First-principles data

- monoclinic HfO2, pair made of a Ti-on-Hf substitution and an O vacancy, charge 0, spin 1, on the O site with 3 Hf at a mean 2.08 Å, about C1 symmetry, nucleus: Hf with 6 O at 2.03 to 2.16 Å, 4.08 Å from the atom with the most spin: PBEsol on HSE06 geometries (remark: hardly checked against measurements for such a metal; the isotropic part lacks core polarization) isotropic component of the ¹⁷⁷Hf hyperfine tensor 41.5 MHz, dipolar ¹⁷⁷Hf hyperfine coupling constant T (A∥ = a_iso + 2T) 3.49 MHz